{"compound": "cubic Sr2NiWO6", "space_group": "Fm-3m", "system": "-2.4% biaxial strain in the (111) plane", "method": "MACE-MPA-0 (machine-learned potential)", "ΔE vs. the undeformed cell [meV atom⁻¹]": 14.02, "mean in-plane stress σ∥ (positive = tensile) [GPa]": -7.573}
{"compound": "zinc-blende SiGe", "method": "GFN1-xTB (tight binding)", "cell volume per atom [Å3/atom]": 23.1}
{"compound": "CdZn2P2", "space_group": "No. 111", "system": "at 10 GPa", "method": "PBEsol", "computed E_gap [eV]": 0.00}
{"compound": "MgZnO2", "space_group": "R-3m", "method": "PBEsol", "remark": "without LO-TO splitting", "top zone-centre optical mode [cm-1]": 535}
{"compound": "CrNbS4", "system": "ultrathin sheet, on the lattice of CrNbSe4", "method": "optB86b-vdW", "near-Fermi-level density of states (DOS, window half-width ≈ 0.2 eV) [states/eV per atom]": 0.382, "spin polarization near EF [%]": 51.35, "maximum local spin moment [μB]": 2.680}
{"compound": "In5Ga3P3Sb5", "space_group": "Pm", "system": "-1.2% biaxial strain in the (100) plane", "method": "PET-OMAD-S (machine-learned potential)", "cell volume per atom [Å3/atom]": 28.3}
{"compound": "In2GaSb3", "space_group": "No. 156", "system": "-2% uniaxial strain along [0001]", "method": "SevenNet-l3i5 (machine-learned potential)", "cell volume per atom [Å3/atom]": 34.1}
{"compound": "Cs2PdC2", "space_group": "No. 164", "method": "r²SCAN+D3(BJ)-ATM", "computed lowest direct band-gap energy E_dir [eV]": 1.971}
{"compound": "Ga8P3NAs4", "space_group": "No. 160", "system": "-0.75% biaxial strain in the (0001) plane", "method": "PBEsol", "computed E_gap [eV]": 0.00}
{"compound": "Lu2TaNbO8", "space_group": "P2", "method": "LAK", "computed E_gap [eV]": 4.11}
{"compound": "Eu2SmAl", "space_group": "No. 74", "method": "PBE+U", "cell volume per atom [Å3/atom]": 33.2}
{"compound": "CdS", "space_group": "No. 156", "system": "-1.5% biaxial strain in the (0001) plane", "method": "PBEsol", "me* [m_e]": 0.11, "experiment": "unstrained CdS (P63mc): electron mass 0.2 m_e (300 K)"}